Calculated properties

When SrZrO3 (perovskite, Pnma) is measured, the Young's modulus is 170 GPa. DFT-LDA predicts that cubic SrZrO3 has a Voigt–Reuss–Hill shear modulus of 101.9 GPa, an E_VRH of 256.5 GPa, a single-crystal elastic constant C11 of 376.8 GPa, a single-crystal elastic constant C12 of 77.03 GPa and a single-crystal elastic constant C44 of 78.38 GPa.
Measurements on Ru (P63/mmc) at ambient pressure find a Young's modulus of 422 GPa (annealed). Measurements on Ru (hcp, P63/mmc) at ambient pressure find a shear modulus of 171 GPa (298 K, approximate), a C12 of 187.8 GPa, a C13 of 168.2 GPa (single crystal, 298 K) and a C33 of 624.2 GPa (single crystal, 298 K, adiabatic). Measurements on Ru (hexagonal, P63/mmc) at ambient pressure find a C11 of 576.3 GPa (single crystal, 293 K, ultrasonic). GFN1-xTB (tight binding) gives hcp Ru (at 4 GPa) a Voigt–Reuss–Hill shear modulus of 158.3 GPa, an E_VRH of 389.0 GPa, a single-crystal elastic constant C11 of 452.7 GPa, a single-crystal elastic constant C12 of 129.8 GPa, a single-crystal elastic constant C13 of 118.7 GPa and a single-crystal elastic constant C33 of 511.7 GPa.
When LiGaO2 (Pna21) is measured, the transverse speed of sound is 3500 m/s (orthorhombic, class 2mm, piezoelectrically stiffened shear mode v4D). DFT (PBEsol) gives beta-LiGaO2 a Voigt–Reuss–Hill shear modulus of 46.66 GPa, an E_VRH of 119.5 GPa, a Poisson's ratio (Hill) of 0.280, a polycrystalline longitudinal sound velocity of 6.038 km s⁻¹ and a transverse elastic wave velocity in the polycrystal of 3.338 km s⁻¹.
PET-OMat-S (machine-learned potential) predicts that LaIn3 (space group Pm-3m, No. 221) has a Voigt–Reuss–Hill shear modulus of 25.10 GPa, an E_VRH of 64.06 GPa, a single-crystal elastic constant C11 of 79.17 GPa, a single-crystal elastic constant C12 of 31.98 GPa and a single-crystal elastic constant C44 of 26.15 GPa.
MACE-MPA-0+D3(BJ) (machine-learned potential) predicts that Y3GaO6 (space group R3, No. 146) has a Voigt–Reuss–Hill shear modulus of 56.92 GPa, an E_VRH of 151.3 GPa, a single-crystal elastic constant C11 of 257.3 GPa, a single-crystal elastic constant C12 of 139.6 GPa, a single-crystal elastic constant C13 of 97.31 GPa and a single-crystal elastic constant C33 of 181.4 GPa.
PET-OMat-S (machine-learned potential) gives TiPtSi2 (space group Pmmm, No. 47) (remark: doubtful: it relaxed to a cell whose proportions differ from the given one's by over 8%) a Voigt–Reuss–Hill shear modulus of 25.76 GPa, an E_VRH of 73.13 GPa, a Poisson's ratio (Hill) of 0.419, a polycrystalline longitudinal sound velocity of 4.628 km s⁻¹, a transverse elastic wave velocity in the polycrystal of 1.725 km s⁻¹ and an elastic Debye temperature θD of 239.9 K.
MACE-MPA-0 (machine-learned potential) predicts that NiPb3P4 (space group I-42m, No. 121) has a Voigt–Reuss–Hill shear modulus of 5.74 GPa, an E_VRH of 16.59 GPa, a single-crystal elastic constant C11 of 55.39 GPa, a single-crystal elastic constant C12 of 49.86 GPa, a single-crystal elastic constant C13 of 47.52 GPa and a single-crystal elastic constant C33 of 60.32 GPa.
DFT (PBE) predicts that Hg3SeTe2 (space group Imm2, No. 44) (remark: doubtful) has a Voigt–Reuss–Hill shear modulus of 13.02 GPa, an E_VRH of 34.91 GPa, a Poisson's ratio (Hill) of 0.341, a polycrystalline longitudinal sound velocity of 2.688 km s⁻¹, a transverse elastic wave velocity in the polycrystal of 1.322 km s⁻¹ and an elastic Debye temperature θD of 135.4 K.
PET-OMAD-S+D3(BJ) (machine-learned potential) predicts that Ca3P4 (space group Fdd2, No. 43) has a Voigt–Reuss–Hill shear modulus of 33.17 GPa, an E_VRH of 84.04 GPa, a Poisson's ratio (Hill) of 0.267, a polycrystalline longitudinal sound velocity of 6.073 km s⁻¹, a transverse elastic wave velocity in the polycrystal of 3.425 km s⁻¹ and an elastic Debye temperature θD of 414.6 K.
MACE-MPA-0 (machine-learned potential) gives Al4HfZrC5 (space group R3m, No. 160) a Voigt–Reuss–Hill shear modulus of 111.8 GPa, an E_VRH of 281.3 GPa, a single-crystal elastic constant C11 of 365.5 GPa, a single-crystal elastic constant C12 of 142.6 GPa, a single-crystal elastic constant C13 of 98.25 GPa and a single-crystal elastic constant C33 of 340.8 GPa.
MACE-MPA-0 (machine-learned potential) predicts that Pb3ZrTi2O9 (space group P4mm, No. 99) has a Voigt–Reuss–Hill shear modulus of 23.33 GPa, an E_VRH of 62.31 GPa, a single-crystal elastic constant C11 of 165.0 GPa, a single-crystal elastic constant C12 of 79.72 GPa, a single-crystal elastic constant C13 of 49.96 GPa and a single-crystal elastic constant C33 of 44.99 GPa.
SevenNet-l3i5 (machine-learned potential) predicts that CsRbLu2Se4 (space group P-1, No. 2) (P-1 order) has a Voigt–Reuss–Hill shear modulus of 20.44 GPa, an E_VRH of 51.38 GPa, an ω_max(Γ) of the simulation cell of 164.9 1/cm and an energy relative to the C2/m ordering of 0.702 meV/atom.